Simulation summary

When hexagonal Ba2CrTaO6 [P6_3/mmc] (temperature: 300) is calculated with PBEsol, the 4ph share of the total scattering rate of heat-carrying phonons in a PBEsol phonon BTE calculation at 300 K is 4.9 % and the mean free path at which the normalised cumulative κph reaches 0.5 at 300 K in PBEsol BTE calculations is 52.1 nm.
When rhombohedral Sr2Rh3Sn [R-3m] is calculated with r²SCAN, the atomic volume is 20.6 A^3/atom.
We ran r2SCAN, averaged at 300 K, over all directions on SrAu2GeSe4 [I222] and found that its average hole effective mass is 0.60 m_0.
We ran r²SCAN on orthorhombic Mn5Co6Ga [Cmmm] and found that its magnetization M is 1.67 μ_B/atom.
When the (02-1) surface of Cs2PSe5 [P-1] is calculated with r2SCAN+rVV10 (remark: perhaps lowered by a distortion), the γ_surf is 0.26 J m⁻².
We ran r²SCAN on tetragonal CuZn2AlTe4 [I-42m] and found that its static k value is 10.4.
We ran r²SCAN on hexagonal HfTi2 [P6/mmm] and found that its atomic volume is 19.1 A^3/atom.
We ran r2SCAN, with independent particles on tetragonal Sr2Ti2As2OF2 [I4/mmm] (gap: own, wavelength: 365, period: 100, width: 30, height: 150) and found that its 365 nm refractive index (RI) of the film is 2.68 and its extinction coefficient κ of the film at a wavelength of 365 nm is 1.52.